First-principles data

α-cristobalite SiO₂(101) with a single-silanol density of 4.9 nm⁻², band of the skeletal bend at CH bonded to two C and Hf (mixed with the bend of CH bonded to two C and Hf; the higher in wavenumber of 2 such; 3 modes per cell) at the reacting site after the step O-Hf(C5H5)2Cl* + H2O → O-Hf(C5H5)2(OH)* + HCl (earlier: HfCp2Cl2 binds at O-H and loses Cl as HCl), lateral cell size 1.6 nm² by PBEsol (remark: not checked against measurements; another conformer than in r2SCAN+rVV10; the product may have lower forms) => absolute IR intensity A per cell (E-field perpendicular to the surface) 0.7 km/mol